Calculated properties

HoFe4Al8 in I4/mmm, No. 139
functional: DFT-r2SCAN
mean Bader charge on holmium atoms: 1.44 e
mean Bader charge on iron atoms: -1.98 e
mean Bader charge on aluminum atoms: 0.81 e

La3CuSn3 in C2/m, No. 12
functional: DFT-r2SCAN
mean Bader charge on lanthanum atoms: 1.34 e
mean Bader charge on copper atoms: -0.49 e
mean Bader charge on tin atoms: -1.17 e